Calculated properties

interstitial H in amorphous In-Ga-O with an In/Ga atomic ratio of 3/1, q = -1, H–In = 1.79 and 1.88 Å, nearest O at 2.51 Å from H by r2SCAN (remark: a learned potential made the glass; this method's wavenumbers just missed their lab check) => highest-frequency H vibrational mode (harmonic) 1749 cm-1, QTAIM charge of H -0.42 e
interstitial H in amorphous In-Ga-Zn oxide (In:Ga:Zn = 1:3:6), charge -1, with H bonded to Zn at 1.70 Å, Zn at 1.75 Å, and 2.55 Å from the nearest O by r2SCAN (remark: a learned potential made the glass; this method's wavenumbers just missed their lab check) => highest-frequency H vibrational mode (harmonic) 1422 cm-1, QTAIM charge of H -0.43 e
an O vacancy holding one H in amorphous In-Ga-Zn oxide (In:Ga:Zn = 2:1:1), charge +1, with H bonded to In at 1.83 Å, In at 2.09 Å, and 2.90 Å from the nearest O by r2SCAN (remark: a learned potential made the glass; this method's wavenumbers just missed their lab check) => highest-frequency H vibrational mode (harmonic) 1382 cm-1, QTAIM charge of H -0.41 e
substitutional hydrogen on an oxygen site, H_O, in amorphous indium gallium zinc oxide (In:Ga:Zn = 4:2:3), net charge +1, H bridging three In atoms at 1.92, 2.28 and 2.34 Å, minimum H–O separation 2.63 Å by r2SCAN (remark: a learned potential made the glass; this method's wavenumbers just missed their lab check) => highest-frequency H vibrational mode (harmonic) 1253 cm-1, QTAIM charge of H -0.50 e
H at an interstitial site in amorphous In-Ga-Zn oxide (In:Ga:Zn = 1:2:1 at. ratio), -1 charge state, H–Ga bond length 1.53 Å, shortest H···O distance 2.60 Å by r2SCAN (remark: a learned potential made the glass; this method's wavenumbers just missed their lab check) => highest-frequency H vibrational mode (harmonic) 2055 cm-1, QTAIM charge of H -0.34 e
V_O–H complex with a single H in a-InGaZnO<sub>4</sub> (quenched at 3 K/ps), q = -1, H–Zn = 1.66 Å, H–In = 2.12 Å, nearest O at 2.50 Å from H by r2SCAN (remark: a learned potential made the glass; this method's wavenumbers just missed their lab check) => highest-frequency H vibrational mode (harmonic) 1338 cm-1, QTAIM charge of H -0.46 e
interstitial H in amorphous Ga-Zn oxide (Ga:Zn = 1:5), charge -1, with H bonded to Zn at 1.62 Å, Zn at 1.71 Å, and 2.53 Å from the nearest O by r2SCAN (remark: a learned potential made the glass; this method's wavenumbers just missed their lab check) => highest-frequency H vibrational mode (harmonic) 1577 cm-1, QTAIM charge of H -0.42 e
an O vacancy holding one H in amorphous In-Zn oxide (In:Zn = 2:1), charge +1, with H bonded to In at 1.88 Å, In at 2.11 Å, and 2.73 Å from the nearest O by r2SCAN (remark: a learned potential made the glass; this method's wavenumbers just missed their lab check) => highest-frequency H vibrational mode (harmonic) 1342 cm-1, QTAIM charge of H -0.47 e
V_O filled by one H in amorphous In-Zn-O, In:Zn = 1:2, charge state -1, H–Zn bond 1.78 Å, H–In bonds 1.86 and 2.33 Å, shortest H–O distance 2.43 Å by r2SCAN (remark: a learned potential made the glass; this method's wavenumbers just missed their lab check) => highest-frequency H vibrational mode (harmonic) 1423 cm-1, QTAIM charge of H -0.46 e
V_O filled by one H in amorphous In-Zn-O, In:Zn = 1:3, q = -1, H–Zn = 1.67 Å, H–In = 2.00 Å, nearest O at 2.41 Å from H by r2SCAN (remark: a learned potential made the glass; this method's wavenumbers just missed their lab check) => highest-frequency H vibrational mode (harmonic) 1364 cm-1, QTAIM charge of H -0.44 e
V_O filled by one H in amorphous In-Ga-O, In:Ga = 1:5, q = -1, H–Ga = 1.54 Å, H–In = 2.43 Å, nearest O at 2.62 Å from H by r2SCAN (remark: a learned potential made the glass; this method's wavenumbers just missed their lab check) => highest-frequency H vibrational mode (harmonic) 2035 cm-1, QTAIM charge of H -0.40 e
interstitial H in amorphous In-Ga-Zn oxide (In:Ga:Zn = 2:3:1), charge -1, with H bonded to Zn at 1.77 Å, In at 1.93 Å, and 2.60 Å from the nearest O by r2SCAN (remark: a learned potential made the glass; this method's wavenumbers just missed their lab check) => highest-frequency H vibrational mode (harmonic) 1192 cm-1, QTAIM charge of H -0.45 e
H at an interstitial site in amorphous In-Ga-Zn oxide (In:Ga:Zn = 2:1:2 at. ratio), q = -1, H–In = 1.81 and 2.00 Å, nearest O at 2.43 Å from H by r2SCAN (remark: a learned potential made the glass; this method's wavenumbers just missed their lab check) => highest-frequency H vibrational mode (harmonic) 1513 cm-1, QTAIM charge of H -0.43 e
H at an interstitial site in amorphous In-Ga-Zn oxide (In:Ga:Zn = 3:1:1 at. ratio), charge state -1, H–Zn bond 1.63 Å, H–In bonds 1.87 and 2.28 Å, shortest H–O distance 2.44 Å by r2SCAN (remark: a learned potential made the glass; this method's wavenumbers just missed their lab check) => highest-frequency H vibrational mode (harmonic) 1776 cm-1, QTAIM charge of H -0.46 e
substitutional hydrogen on an oxygen site, H_O, in amorphous indium gallium zinc oxide (In:Ga:Zn = 3:1:2), q = -1, H–Ga = 1.64 Å, H–In = 2.16 Å, nearest O at 2.42 Å from H by r2SCAN (remark: a learned potential made the glass; this method's wavenumbers just missed their lab check) => highest-frequency H vibrational mode (harmonic) 1578 cm-1, QTAIM charge of H -0.48 e
V_O filled by one H in amorphous Ga-Zn-O, Ga:Zn = 1:2, -1 charge state, H–Ga bond length 1.58 Å, shortest H···O distance 2.58 Å by r2SCAN (remark: a learned potential made the glass; this method's wavenumbers just missed their lab check) => highest-frequency H vibrational mode (harmonic) 1782 cm-1, QTAIM charge of H -0.45 e